First-principles data

orthorhombic PbZrO4 in #65 / r2SCAN+rVV10 / calculated band gap: 1.49 eV
monoclinic Ge3AsTe6 in #11 / hybrid DFT (HSE06) / calculated band gap: 0.00 eV
hexagonal BaSm4Si3O12Se in #174 / hybrid DFT (HSE06) (remark: 4f levels left out) / calculated band gap: 3.56 eV
monoclinic Ni2VTe3 in #11 / DFT (r2SCAN) / calculated band gap: 0.00 eV